We ran r²SCAN+rVV10//rev-vdW-DF2 on Ni(acac)2 adsorbed on Al/Ni-terminated NiAl(110) precovered with 1.2 acac per nm² (1.64 nm² cell, acac: acetylacetonate) (remark: the same calculation in rev-vdW-DF2 missed its lab check on clean surfaces) and found that its coverage-induced change in adsorption energy from the clean surface (positive if weaker) is -0.05 eV.

We ran ωB97M-V/SMD//B3LYP-D4 on the oxidative attack of aqueous H2O2, accompanied by the H3O⁺ ion, on the In–P bond of the In(OH)2(H2O)-PH2 cluster representing InP (1 mol dm⁻³ preassociated etchant, 3 further water molecules treated explicitly, oxidation in more than one elementary step) (remark: this method missed its lab check; probably too high, as this functional overestimates saddles with a long O-O bond; the metal has fewer neighbors than in many solids, so may react far more easily than its film; the metal may hold too few waters; ωB97M-V's barriers on metals are below measured ones) and found that its Gibbs free energy of activation ΔG‡ at 25 °C for the greatest climb from the reactants or any previously reached minimum is 109.8 kJ mol⁻¹ and its base-10 logarithm of the per-bond Eyring rate in s⁻¹ at 25 °C and a pre-associated etchant concentration of 1 mol L⁻¹ is -6.4.

We ran HSE06 hybrid DFT on V_O near the interface of m-ZrO2 (001) over amorphous SiO2 (1.8 Å into the monoclinic ZrO2 from interface 2, at a site bonded to 3 Zr, Fermi level at the VBM of monoclinic ZrO2, against O2 molecules) (remark: one site in one model; not checked against measurements) and found that its ΔH_f (q = +1) is 2.25 eV, its ΔH_f (q = 0) is 6.43 eV, its ΔH_f (q = -1) is 11.65 eV and its ΔH_f (q = -2) is 16.97 eV.

We ran DD-PBE0 on F occupying the oxygen site in amorphous 1:3:2 In-Ga-Zn oxide (host O site with Ga/In/In/Zn neighbours originally at 1.85/2.06/2.12/2.47 Å) (remark: a learned potential made the glass; not checked against measurements; one site in one model; one of its charges may have a lower form; the ion has left its site, so it's more like an interstitial near a neutral vacancy; it settled at another place or with other bonds) and found that its E_CBM - E(+/−) is -0.31 eV.

We ran HSE06 on r²SCAN+rVV10 geometries on 2H-WSe2 (space group P63/mmc) doped with 2.0×10²¹ cm⁻³ oxygen occupying 6.25% of the selenium sites (bulk layered material, ordered neutral dopants, lattice constants fixed at pristine r2SCAN+rVV10 values, SOC neglected) (remark: not checked against measurements) and found that its K→H conduction valley energy at fraction 0.25 relative to the conduction band edge (undoped host) is 0.260 eV, its change on doping of the conduction-band valley energy at 0.25 from K to H relative to E_C is -0.296 eV, its depth of the K hole valley below the top of the valence band in the undoped host is 0.192 eV and its change on doping in the depth of the valence valley at K below the valence band edge is 0.224 eV.

We ran HSE06 on r²SCAN geometries on an O atom (bonded to 4 Zn; 2.88 Å from the defect) at an O vacancy holding two H (charge 0; as two H on metals; the missing O was bonded to 1 Ga and 3 Zn; nearest metals Ga at 1.8 Å, Zn at 2.0 Å, Zn at 2.7 Å, Zn at 2.8 Å and Zn at 3.1 Å) in amorphous Ga-Zn-O with Ga:Zn = 1:5 (remark: such values missed their lab check; a learned potential made the glass) and found that its ¹⁷O QCC (C_Q) is -3.01 MHz.

When the reaction Ru(dmbd)(CO)3* → Ru(CH3C(CH2)C(CH2)CH2)(CO)3* + H* on Al-terminated RuAl(100) precovered with 1.9 CH3CH(CH2)CH3 per nm² (1.61 nm² cell, dmbd: 2,3-dimethylbutadiene) is calculated with harmonic transition-state theory on RPBE//rev-vdW-DF2 (remark: DFT didn't follow the whole path; may be too fast, as any rise to the separated fragments isn't counted; the reactant is unbound in this method, so this means little), the base-10 logarithm of the forward reaction rate constant in s⁻¹ at 200 °C is -6.7, the base-10 logarithm of the forward reaction rate constant in s⁻¹ at 300 °C is -3.5 and the base-10 logarithm of the forward reaction rate constant in s⁻¹ at 400 °C is -1.2.

When an O atom (bonded to 3 Zn at 1.97 to 2.06 Å and 1 In at 2.07 Å; 4.4 Å from the defect's centre; 2.8 Å into the amorphous InGaZn4O7 from the interface) at an O vacancy (charge +2; 0.6 Å into the amorphous InGaZn4O7 from the interface) in a stack of a-HfO2 on a-InGaZn4O7 is calculated with HSE06 ΔSCF (remark: atoms' shifts narrowly missed their lab check; one small model of the interface; includes a wider rearrangement of the stack), the O 1s BE shift (reference: mean peak position inside the amorphous InGaZn4O7, defect absent) is 0.33 eV.

We ran PBE0-D3(BJ)//ωB97X-D3(BJ) on the encounter complex for gas-phase conversion of WOF4 and SiH2Cl2 into WH(O)F3 and SiHCl2F by ligand exchange (S = 0) (remark: not checked against measurements) and found that its H − H(separated reactants) at 298 K is -24.5 kJ mol⁻¹.

When an Al interstitial (Al(i)) in InP (indium monophosphide) (defect charge +2, spin moment 1 μ_B, 1×10²⁰ defects per cm³, phonon-electron scattering not included) is calculated with HSE06 (partly with r²SCAN force constants) + T-matrix and Boltzmann transport (remark: the same calculation in r2SCAN missed its lab check on dopants that give free carriers; the defect's scattering is probably a little low; leaves out scattering by the defect's spin or reorientation), the phonon thermal conductivity at room temperature including only the defect's force-constant perturbation and not its mass is 30.7 W/(m·K).

We ran harmonic transition-state theory on rev-vdW-DF2 on WOCl4(a) → WCl4(a) + O(a) on Si-terminated t-WSi2(112) predosed to a coverage of 18.5 W atoms/nm² (simulation cell of 1.24 nm² in the surface plane) (remark: this method missed its lab check on clean surfaces' barriers; an adsorbed state may be short-lived; it may split as it lands; the barrier may be far too high, as the path may not begin at the reactant's lowest pose; the saddle has no imaginary mode on a rigid slab; the layer is metastable; may be too fast, as any rise to the separated fragments isn't counted; further bonds break past the saddle) and found that its base-10 logarithm of the forward reaction rate constant in s⁻¹ at 200 °C is 4.5, its base-10 logarithm of the forward reaction rate constant in s⁻¹ at 300 °C is 5.9 and its base-10 logarithm of the forward reaction rate constant in s⁻¹ at 400 °C is 7.0.

We ran r²SCAN+rVV10 on an antiparallel bilayer of GaSe-type AlSe with its upper layer shifted 5/6 of the cell's long diagonal from AbbA AccA stacking (sites lettered from the bottom, anions in capitals, AbbA BaaB is at 1/3) (remark: not checked against measurements) and found that its E_rel vs. AbbA BaaB stacking is 37.56 meV per unit cell and its interlayer separation measured between the facing planes of atoms is 3.702 Å.